Simulation summary

Ca5Ge2Te2 in Cmce, no. 64
functional: r²SCAN+rVV10
elastic constant (C44): 34.0 GPa
elastic constant (C55): 33.2 GPa
elastic constant (C66): 25.5 GPa

Cr2CaSe4 in P2/m, no. 10
functional: r2SCAN
elastic constant (C44): 30.4 GPa
elastic constant (C55): 35.1 GPa
elastic constant (C66): 44.2 GPa
elastic constant (C15): -15.7 GPa
elastic constant (C25): 10.4 GPa
elastic constant (C35): -2.4 GPa

NiCoScSi2 in I-4m2, no. 119
functional: r2SCAN
elastic constant (C11): 251 GPa
elastic constant (C12): 77.0 GPa
elastic constant (C13): 118 GPa
elastic constant (C33): 280 GPa
elastic constant (C44): 91.9 GPa
elastic constant (C66): 89.7 GPa

Zn6Cu2Mn in C2/m, no. 12
functional: r2SCAN
elastic constant (C46): 0.0 GPa

Mg2AsN3 in Cmc21
functional: r2SCAN
elastic constant (C44): 97.7 GPa
elastic constant (C55): 86.7 GPa
elastic constant (C66): 71.1 GPa

FeNb2Si2 in Immm, no. 71
functional: r2SCAN
elastic constant (C44): 140 GPa
elastic constant (C55): 79.8 GPa
elastic constant (C66): 163 GPa

Au3Er in Pmmn, no. 59
functional: r2SCAN
elastic constant (C44): 47.7 GPa
elastic constant (C55): 21.3 GPa
elastic constant (C66): 30.5 GPa

CrBaTeO6 in C2, no. 5
functional: r2SCAN
elastic constant (C44): 32.8 GPa
elastic constant (C55): 36.6 GPa
elastic constant (C66): 38.7 GPa
elastic constant (C15): 17.8 GPa
elastic constant (C25): -17.3 GPa
elastic constant (C35): 2.0 GPa